First-principles data

With r2SCAN on HSE06 geometries, we obtain for germanium substituting for nitrogen in wurtzite gallium nitride (P6₃mc, hexagonal) (charge +1, spin 1, about C3v symmetry, nucleus: Ga with 4 N at 1.94 to 1.96 Å, 3.75 Å from the atom with the most spin, mean of 3 alike) (remark: the isotropic part lacks core polarization; in a test radical the isotropic part was over 25% off the all-electron value) a ⁶⁹Ga isotropic hyperfine coupling of -9.66 MHz and an axial hyperfine coupling constant b of ⁶⁹Ga (with A∥ = a + 2b) of 0.28 MHz.